* As₄Ga₂MgSi (#121), Hᵢ: r2SCAN, against HSE06's band edges donor transition level below the conduction band minimum 0.64 eV, depth of the defect's deepest level from the nearer band edge 0.64 eV, acceptor level above the VBM 0.91 eV, formation energy of interstitial H⁺ with the Fermi level at the valence band maximum 1.04 eV
* K2NiF4-type calcium orthosilicate (#139), Clᵢ: r2SCAN, against HSE06's band edges donor transition level below the conduction band minimum 4.19 eV
* Ti3O3N2 (Amm2), Al on Ti's site: r2SCAN, against HSE06's band edges donor transition level below the conduction band minimum 1.55 eV, acceptor level above the VBM 1.27 eV, depth of the defect's deepest level from the nearer band edge 1.27 eV
* Na₂NbO₄Ta (#51), Hᵢ: r2SCAN+rVV10, against HSE06's band edges donor transition level below the conduction band minimum 1.08 eV, acceptor level above the VBM 1.59 eV, depth of the defect's deepest level from the nearer band edge 1.08 eV
* Al2SiO5 (Pnnm), interstitial Cl: r2SCAN, against HSE06's band edges donor transition level below the conduction band minimum 5.77 eV